Compound & Symmetry & Case & Theory & Remark & Result \\
\hline
Hf$_4$GeC$_2$S & P$\bar{6}$m2 & - & HSEsol & - & D(E) averaged from about 0.4 eV below to about 0.4 eV above E$_F$ 0.250 states/eV per atom \\
Pd$_3$AgCu$_2$ & P4/mmm & - & DFT-r2SCAN & - & D(E) averaged from about 0.4 eV below to about 0.4 eV above E$_F$ 0.949 states/eV per atom \\
B$_4$PAsSb$_2$ & Pmm2 & neutral P antisite on the Sb site (site 1 of 2), 64-atom host supercell & DFT (LDA) & - & computed largest E$_g$ near the Fermi energy 0.421 eV; computed highest occupied to lowest unoccupied eigenvalue gap 0.421 eV \\
Y$_2$Sc$_3$In$_2$N$_7$ & R3m & N-site S (site 3 of 7), 1-in-21 replacement & DFT-PBEsol & doubtful: it relaxed to a cell whose proportions differ from the given one's by over 8% & substitutional energy 0.34 eV \\
Ti$_2$InN MAX phase & - & In-site Cd, 1-in-8 replacement & DFT-PBEsol & - & substitutional energy 0.20 eV \\
Ti$_2$TaGe & P4/mmm & Ge-site Pb, 1-in-8 replacement & DFT-r2SCAN & - & D(E) averaged from about 0.4 eV below to about 0.4 eV above E$_F$ 0.773 states/eV per atom \\
MgHg2Zn2Te5 & R3m & (11-20) surface, 6.7 Å film & DFT-HSE06 & - & computed smallest valence-to-conduction band gap at the same k-point 2.053 eV \\
(10$\bar{1}$0) Ca$_6$Pd$_2$Ge surface & P$\bar{6}$2m & 6.7 Å thick film & r²SCAN+SOC & - & D(E) averaged from about 0.2 eV below to about 0.2 eV above E$_F$ 0.869 states/eV per atom \\
Ta$_2$CSeS & P2/m & - & OFR2 & doubtful: it includes the strain energy of another functional's geometry & E$_f$ -0.97 eV atom⁻¹ \\
HgAl$_2$SnO$_6$ & R$\bar{3}$ & - & DFT-PBEsol & - & hole conductivity effective mass (directional harmonic mean) 2.310 mₑ; elastic modulus C$_{11}$ 288.2 GPa; elastic modulus C$_{12}$ 93.82 GPa; elastic modulus C$_{13}$ 52.75 GPa; elastic modulus C$_{33}$ 179.5 GPa; elastic modulus C$_{44}$ -1.71 GPa \\
Ca4Mg & P-421c & (001) surface, 7.7 Å film & DFT-r2SCAN & - & mean nearest-neighbour distance 3.386 Å; extent of the slab's atomic coordinates along the surface normal 5.955 Å; shortest nearest-neighbor distance 3.368 Å \\
B$_5$PAs$_2$Sb$_2$ & Imm2 & neutral Sb vacancy (site 1 of 2), 50-atom host supercell & DFT-r2SCAN & - & mean radial displacement of the defect's first coordination shell (positive outward) -0.475 Å; maximum displacement of a host atom from its unrelaxed position 0.680 Å \\